crystal, symmetry, functional, remark, result, experimental value
Bi2ZnTiO6, P312, G0W0 with spin-orbit coupling, -, calculated band gap 3.07 eV, -
FeP3N6, "P1, no. 1", r2SCAN+rVV10, -, density 3.35 g/cm³; energy above competing phases 22 meV/atom; cohesive energy 4.82 eV/atom, -
Y3GeTaCl5, "P21/m, no. 11", r2SCAN+rVV10, the magnetic order is undecided, largest atomic moment 0.06 μB; magnetisation 0.00 T; size of the spin polarisation at Fermi level 29 %; lead of parallel spins over the best other order 3 meV per magnetic atom, -
(001) SmScFe2Si2 surface, "P4/nmm, no. 129", DFT-r2SCAN, -, work function 2.54 eV, -
NaRaP, "P63/mmc, no. 194", DFT-r2SCAN, -, net magnetic moment 0.00 μB per atom, -
Y6Co13Cu5, Amm2, "r2SCAN+DMFT at 600 K with a fixed double counting, paramagnetic", -, paramagnet's gap by DMFT 0.0 eV; largest instantaneous local moment along one axis by DMFT 1.48 μB; paramagnet's largest lasting local moment along one axis by DMFT 0.55 μB, -
ScAl(OH)2F4, "Imma, no. 74", DFT-HSE06, -, calculated band gap 7.19 eV, -
LaSc3O6, "Ia-3, no. 206", DFT-r2SCAN, -, formation energy -3.71 eV per atom, -
V3(PO4)2, C2/m, r2SCAN+U, -, largest atomic moment 2.23 μB; magnetisation 0.00 T; lead of parallel spins over the best other order -255.1 meV per magnetic atom, -
Be3BO4, P-42m, DFT-HSE06, -, formation energy -2.54 eV per atom, -
SrCl2, Pnnm, DFT-r2SCAN, -, formation energy -2.80 eV per atom, "SrCl2 (Fm-3m): formation enthalpy -828.4 kJ/mol, or -2.862 eV/atom (298 K)"
CaW2O6, "Pmn21, no. 31", r2SCAN+U, -, formation energy -2.44 eV per atom, -